Computed values

crystal, symmetry, case, functional, remark, result
adsorbate-free α-Al₂O₃(0001), -, "reaction AlCl3(N2H4)* + N2H4(g) → AlCl3(N2H4)2* at a top Al atom (originally bonded to 3 O), lateral cell area of 1.37 nm²", HSE06-D3(BJ)//r2SCAN+rVV10, not checked against measurements; a state may be metastable, energy change on ligand uptake -2.26 eV
Al, Fm-3m, Br migration by the interstitial mechanism, r2SCAN+rVV10 on rescaled r2SCAN geometries, "not checked against measurements; the small cell strains the interstitial, raising its energy; the small cell strains the saddle, raising its energy; the barrier differs much at the rougher settings that chose the path", classical energy barrier to three-dimensional migration (no ZPE) 0.37 eV; E_m for 3D diffusion (incl. r2SCAN ZPE) 0.35 eV
HfZrO4, Pc, "La on Hf's site next to Y on Zr's site, polar orthorhombic phase, Hf and Zr in alternate (001) planes, charge -1, spin 1/2, about C1 symmetry, nucleus: Y with 7 O at 2.16 to 2.37 Å, part of the defect, 6.97 Å from the atom with the most spin", HSE06 hybrid DFT, this charge is never the stable one; the defect's images may have set the spin's place; the isotropic part lacks core polarization, ⁸⁹Y hyperfine A-tensor eigenvalue of smallest magnitude 0.05 MHz; ⁸⁹Y HFC principal value (middle in magnitude) 0.11 MHz; ⁸⁹Y HFC principal value (largest in magnitude) 0.12 MHz
rutile TiO2, P42/mnm, "Cr on Ti's site, charge -1, spin 3/2, about D2h symmetry, nucleus: Ti with 6 O at 1.93 to 2.02 Å, 3.54 Å from the atom with the most spin, mean of 4 alike", PBEsol on HSE06 geometries, not checked against measurements, C_Q(⁴⁷Ti) -13.0 MHz
"hydroxylated wurtzite ZnO(0001), with 5.6 bridging OH per nm²", -, "band of the O-H stretch of weakly hydrogen-bonded OH bonded to three Zn (one mode per cell) at the reacting site after the step O-H* + SiMe3(NMe2) → O-SiMe3* + HNMe2, 1.1 nm² cell", rev-vdW-DF2, such values missed their lab check in r2SCAN+rVV10; the slab has an unscreened polarization field; the product may have lower forms, harmonic frequency 3674 1/cm
amorphous HfO₂ with 6.7 OH groups per square nanometer, -, "reaction O-H* + ZnEt2 → O-ZnEt* + C2H6 (first ligand exchange), 1.19 nm² slab cell", RPBE//r2SCAN+rVV10, not checked against measurements; one patch of a glass that a learned potential made, "adsorption energy of the reactant before it reacts (negative values mean binding) 0.60 eV; E(separated products) − E(separated reactants) -0.95 eV; energy of the separated products relative to the separated reactants, at the best site found -0.94 eV; product-complex energy relative to the separated reactants (products adsorbed, not yet desorbed) -0.81 eV; product desorption energy -0.14 eV"
vanadium nitride (VN), P6̄m2, "vacancy-mediated migration of Cr, occupying the V lattice site, associated with a missing V atom", r2SCAN meta-GGA, -, "net atomic charge of Cr from Bader analysis, lowest-energy state 1.27 e; Cr magnetic moment in the lowest-energy configuration 0 Bohr magnetons; relaxation volume Ω_rel of the lowest-energy state -3.4 Å3; minimum Cr-N distance in the ground state 1.97 Å"
the third transition state in the aqueous cleavage of the In-P bond of In(OH)2(H2O)-PH2 (a cluster model of InP) by HBr, -, "3 further explicit waters, etchant at 1 mol/L, its parts already together, a path on which the metal first binds the new group; at this point: In-P breaks", ωB97M-V/SMD//B3LYP-D4, -, In(central)–P(leaving) Wiberg index 0.11; charge of the central In in Knizia's intrinsic atomic orbital scheme 1.37 e; intrinsic atomic orbital (IAO) charge of the departing phosphorus 0.07 e
3C-SiC, -, "vanadium replacing C, charge state +1, 2 unpaired electrons, off-site V resembling a vacancy-interstitial pair, free-carrier scattering neglected, defect concentration 1 × 10²⁰ cm⁻³", PBEsol (partly with r2SCAN force constants) + T-matrix and Boltzmann transport, the same calculation in r2SCAN missed its lab check on dopants that give free carriers; the defect's scattering is probably a little low; leaves out scattering by the defect's spin or reorientation; may not be converged in the phonon mesh; sensitive to a small gap between the defect's levels, suppression of the phonon thermal conductivity at 300 K 70 %; defect contribution to the thermal resistivity at 300 K 4.8 m K/kW
wurtzite AlN, P63mc, "Ca on Al's site next to Sc on Al's site, charge 0, spin 1/2, about C1 symmetry, nucleus: N with 3 Al at 1.90 to 1.93 Å and 1 Ca at 2.23 Å, with the most spin", HSE06 hybrid DFT, -, a_iso(¹⁴N) 23.4 MHz; ¹⁴N anisotropic hyperfine constant b (A∥ = a + 2b) 35.7 MHz; ¹⁴N nuclear quadrupole coupling constant 5.12 MHz; EFG asymmetry parameter η 0.01; N↑ − N↓ in the atom's Voronoi cell 0.751 electrons; local s-channel spin population (PAW-sphere projection) 0.018 electrons
InAlP2, P-4m2, Au on In's site, DD-RSH-CAM, -, emission linewidth at 300 K for hole capture by the -2 charge state 0.24 eV
V-doped 3C-SiC (F-43m) with 3.12% of the Si sites substituted (1.5×10²¹ cm⁻³), -, "regular array of uncharged dopant atoms, r2SCAN-optimized cell of the undoped host, site point group -42m, spin-orbit effects omitted", TASK on r2SCAN geometries, "not checked against measurements; another form is close in energy, and other methods may prefer it", band center of the minority-spin V d impurity band in the conduction band relative to E_VBM 3.68 eV; minority-spin V d resonant band minimum in the conduction band relative to the VBM 2.73 eV; top of the minority-spin V d level in the conduction band above the valence band edge 5.02 eV; occupation of the minority-spin V d state in the CB 0.0 %; V site projection of the spin-minority V d-derived conduction-band state 59 %
layered hexagonal (held flat) AlN with Sr on 12.5% of the cation sites and Sn on 12.5% of the cation sites, -, "stress-free, one quasi-random Al36Sr6Sn6N48 cell", DFT (PBEsol), not checked against measurements, energy referenced to the wurtzite polymorph 233.4 meV per formula unit
amorphous indium gallium zinc oxide with an atomic ratio of In:Ga:Zn = 1:3:2, -, "mean spectrum of 8 random O atoms, quenched structure 6, no defects, broadening of 1 eV, energy axis shifted so the ZnO peak matches experiment", r2SCAN with a full core hole, such values missed their lab check; a learned potential made the glass, O K-edge absorption onset at a cross section of 0.25 Mb 532.41 eV; O K-edge absorption centroid position in the 528–548 eV window 538.76 eV; energy of the absorption maximum in the single-peaked O K-edge spectrum 534.7 eV
unpassivated GaAs(110) surface, -, "etch step *GaBr + HBr(g) → *GaBr-Br + H (on 1 As), where Br is shared with Ga (HBr splitting its H-Br bond; once the site has reacted with 1 HBr), periodic slab with a lateral area of 1.35 nm²", RPBE//r2SCAN+rVV10, not checked against measurements; a barrierless path may exist; a higher saddle may lie on the way; the molecule first splits at other atoms; the saddle covers only a later part of the step, E_act (measured from the beginning of the reaction pathway) 0.71 eV; transition-state energy minus the sum of the isolated reactant energies -0.03 eV
an intermediate of the gas-phase insertion Al(CH3)3 + SiHCl → Al(SiHClCH3)(CH3)2, -, "singlet, with both the old and the new bonds, off the path", ωB97X-D3(BJ), -, aluminum–carbon distance for the bond that the reaction cleaves 2.26 Å; Mayer bond order of the reaction's scissile Al–C bond 0.40; r(Al–Si) for the bond made in the reaction 2.88 Å; Mayer bond order of the new Al–Si bond made by the reaction 0.14; r(Si–C) for the bond made in the reaction 2.02 Å; Mayer bond order of the new Si–C bond made by the reaction 0.83
OsAl, Pm-3m, "Ni migration by the vacancy mechanism, on Os's site, paired with a vacancy of Os", RPBE on r2SCAN geometries, not checked against measurements, binding energy of the solute–vacancy pair (positive values mean binding) 0.16 eV
hafnium nitride (HfN), Fm3̄m, "vacancy-mediated migration of vanadium, Hf-substitutional, in a pair with V_Hf, rich limits at Δμ_i = 0 or zero vacancy formation energy, whichever is reached first, without other compounds", optB86b-vdW on r2SCAN geometries, the same calculation in r2SCAN missed its lab check; diffusion in real samples may be far faster, activation energy for diffusion including vacancy formation in the hafnium-rich limit 5.31 eV; activation energy for diffusion including vacancy formation in the nitrogen-rich limit 3.65 eV
wurtzite GaN, P63mc, "Ca on Ga's site next to interstitial Ga, charge 0", r2SCAN meta-GGA, "such values missed their lab check, which had only other elements", "ΔE_B(Ga 2p) w.r.t. perfect bulk (initial-state approx., 1 atom, 1.9 Å from defect center) 0.54 eV; Ga 2p E_B(defective) − E_B(pristine), initial state only, single atom, 3rd highest value of 3 kinds of site at 2.1 Å from the defect centre 0.33 eV; Ga 2p BE shift vs. defect-free bulk in the initial-state approximation (single atom 2.1 Å from the defect centre, 2nd highest in value of 3 environments at this distance) 0.46 eV; initial-state Ga 2p BE shift vs. pristine bulk (one atom at 2.1 Å from the defect center, highest-valued of 3 distinct environments there) 0.52 eV; initial-state Ga 2p core-level binding-energy shift relative to the perfect crystal (single atom 3.8 Å from the defect center, lower value of the 2 inequivalent sites at that distance) 0.22 eV; Ga 2p BE(defective) − BE(pristine), initial state only, single atom, higher-valued of 2 kinds of site at 3.8 Å from the defect centre 0.39 eV"
diffusion of the interstitial N along the coincidence interface of tetragonal MoSi2(110) with N-terminated TiN(111), -, "matched at 4:9 surface cells, rotated by 0.1°, TiN strained by 0.9% and 0.6%", DFT (PBEsol), the same calculation in r2SCAN missed its lab check; an idealized interface, "barrier height for diffusive migration along [1̄11] 1.39 eV; migration barrier in the plane, perpendicular to [1̄11] 1.39 eV; minimum migration barrier over directions, relative to the bulk value 0.45 eV; migration barrier in the easiest direction minus the bulk's, plus the segregation energy -2.42 eV"
"CH₂N(ads) → HCN(ads) + H(ads) on Mo₃Si(110) (Si termination, Si precoverage 17.7 nm⁻²)", -, simulation cell of 1.35 nm² in the surface plane, harmonic transition-state theory on rev-vdW-DF2, this method missed its lab check on clean surfaces' barriers; the surface itself rearranges; the layer rearranges into a lower form than its reference; the search may have missed a lower arrangement of the layer, log10 of the backward rate constant in site⁻¹ s⁻¹ at 300 °C and unit coverages 5.1
the reaction Pt(CH3)3(Cp)* → Pt(CH2)(CH3)2(Cp)* + H* on Si-terminated PtSi(011) (axes b < a < c) precovered with 3.8 N(CH3)2 per nm², -, 1.58 nm² cell, optB88-vdW//rev-vdW-DF2, the same calculation in rev-vdW-DF2 missed its lab check on clean surfaces' barriers; it binds differently on the clean surface, "ΔΔE_TS (covered − clean, each vs. gas phase) 0.64 eV"
α-cristobalite SiO₂(101) surface with 4.9 single silanol groups per nm², -, "band of the rock of CH3 bonded to C (mixed with the rock of CH3 bonded to N; the highest in wavenumber of 3 such; 4 modes per cell) at the reacting site after the step O-H* + Hf(NEtMe)4 → O-Hf(NEtMe)3* + HNEtMe, lateral cell size 1.6 nm²", r2SCAN+rVV10, the product may have lower forms, relative contribution of the named vibration to the band 36 %
reaction Ir(MeCp)(chd)* → Ir(cyclo[CH2CHCHCHCHCH])(MeCp)* + H* on Ir(111) precovered with 5.6 CO per nm², -, "1.61 nm² cell, chd: 1,3-cyclohexadiene", optB88-vdW//rev-vdW-DF2, "the same calculation in rev-vdW-DF2 missed its lab check on clean surfaces' barriers; includes a transfer of charge that depends on the cell, and is probably overstated", transition-state energy relative to the adsorbed reactant 0.16 eV
β-Si3N4(0001) with 6.0 NH2 and 6.0 NH per nm², -, "band of the N-H stretch of hydrogen-bonded NH2 bonded to Hf and Si (one mode per cell) at the reacting site after the step N-H* + HfBr4 → N-HfBr3* + HBr, 1.5 nm² cell", rev-vdW-DF2, such values missed their lab check in r2SCAN+rVV10; the product may have lower forms, harmonic frequency 3115 1/cm
cubic In₂O₃, -, "Zn_In-Mg_In pair, charge -1, spin 1/2, on the In site with 6 O at a mean 2.18 Å and the In site with 6 O at a mean 2.19 Å, about C1 symmetry, nucleus: Mg with 6 O at 2.10 to 2.18 Å, part of the defect, 2.18 Å from the atom with the most spin", PBEsol on HSE06 geometries, this charge is never the stable one; the isotropic part lacks core polarization, isotropic part of the ²⁵Mg hyperfine tensor 1.96 MHz; ²⁵Mg axial hyperfine parameter b (A∥ = a + 2b) -0.18 MHz
surface reaction SiBr₂CH₃_ads → SiBrCH₃_ads + Br_ads on C54-type TiSi₂(131) terminated by both Si and Ti atoms (axis convention a < b < c), -, -, optB88-vdW//rev-vdW-DF2, not checked against measurements, "reaction energy E_rxn, non-interacting separate adsorbates -0.37 eV"
amorphous indium gallium zinc oxide with an atomic ratio of In:Ga:Zn = 1:3:6, -, "Zn atom (neighbours O at 1.90, 1.93 and 2.08 Å; H at 1.68 Å; nearest metal Ga at 3.05 Å; 1.68 Å from the defect) at an O vacancy with one H 4.0 Å away (charge -1; as H on metal; the missing O was bonded to 2 Ga and 2 Zn; the metals nearest to the vacant site are Ga at 1.3 Å, Zn at 1.8 Å, Zn at 2.0 Å, Zn at 3.1 Å and Ga at 3.6 Å)", LAK on r2SCAN geometries, "such values missed their lab check; a learned potential made the glass; metals trap two of the electrons, and in HSE06 such forms are almost never as stable as charge +1; includes a lasting rearrangement of the glass", ⁶⁷Zn quadrupole coupling constant (C_Q) -17.4 MHz; EFG asymmetry parameter η 0.48
Al-on-Si substitution near the Si₃N₄/polar Al₀.₂₅Ga₀.₇₅N interfaces, -, "2.6 Å deep in a-Si₃N₄ beyond interface no. 1 (metal-polar Al₀.₂₅Ga₀.₇₅N(0001)), site bound to 4 N", HSE06 hybrid DFT, one site in one model; the defect moves or rebonds away from this site, "net spin magnetic moment in charge state +1 0.00 Bohr magnetons; shortest bond distance from the Al atom, to a neighbouring N, charge state +1 1.756 Å; IAO-based partial atomic charge on Al at total charge +1 1.02 e"
clean (110) surface of GaSb, -, "reaction Al(CH3)3(g) → Al(CH3)2* + CH3* (dissociative adsorption; Al(CH3)2 goes to the Sb atom and CH3 to the Ga atom) at two bonded surface atoms (bare Ga and bare Sb), 1.58 nm² slab cell", RPBE//r2SCAN+rVV10, not checked against measurements, "adsorption energy of the reactant before it reacts (negative values mean binding) 0.28 eV; reaction energy ΔE, separated reactants → product 0.11 eV"
cubic Sc₂O₃, Ia3̄, "N_O-Mg_Sc pair, charge +1, C1 symmetry, local vibrational mode: the only one, mainly a stretch of O-N", r2SCAN meta-GGA, "its lab check passed, but had no case like this", harmonic ¹⁴N → ¹⁵N isotope shift for the defect N atom -17.9 1/cm; harmonic wavenumber shift Δν for ¹⁸O-for-¹⁶O substitution at one oxygen atom 1.41 Å from the defect's nitrogen -24.4 1/cm
amorphous Ga-Zn oxide (Ga:Zn = 5:1), -, "O atom (bonded to 3 Ga; 3.58 Å from the defect) at an O vacancy (charge +2; the missing O was bonded to 3 Ga; nearest metals Ga at 2.0 Å, Ga at 2.2 Å, Ga at 2.2 Å, Ga at 3.1 Å and Ga at 3.6 Å)", HSE06 on r2SCAN geometries, "such values missed their lab check; a learned potential made the glass; the sign means little, as η is near 1", ¹⁷O QCC (C_Q) -3.92 MHz